Computed values

- unmodified copper (100), ordered monolayer of the thiol C12H10S (R-SH → RS* + ½ H2, R = biphenyl-4-yl), 2-molecule cell, 3.94 molecules/nm²: r²SCAN+rVV10 on rev-vdW-DF2 geometries (remark: this kind of calculation missed its lab check; without the metal adatoms that real thiolates bind; such changes were mostly too negative) change in work function on coating -1.37 eV
- (0001)-oriented α-Al2O3 with a hydroxylated surface (15.3 bridging OH sites/nm²), ordered monolayer of the silanetriol C10H7F17O3Si (O-H* + R-Si(OH)3 → O-Si(OH)2R* + H2O, R = 1H,1H,2H,2H-perfluorodecyl), 2-molecule cell, 3.41 molecules/nm²: optB88-vdW on rev-vdW-DF2 geometries (remark: this kind of calculation missed its lab check; such changes were mostly too negative; the silanes aren't cross-linked) change in work function on coating (the step in the vacuum level, with no band bending) 1.71 eV
- pristine (001) facet of monoclinic-phase HfO2, ordered monolayer of the sulfonic acid C12H26O3S (R-SO3H → RSO3* + H*, R = dodecyl, H* on a surface anion), 2-molecule cell, 2.53 molecules/nm²: optB88-vdW on rev-vdW-DF2 geometries (remark: this kind of calculation missed its lab check; such changes were mostly too negative; includes a rearrangement of the surface) change in work function on coating (the step in the vacuum level, with no band bending) -1.35 eV